First-principles data

Ge substituting for Ga (site 3 of 3) in In5Ga3Sb8 (P1) (1 in 6) was studied in SCAN+rVV10 (remark: doubtful: it includes the strain energy of another functional's geometry), where its substitution energy equals 0.9 eV.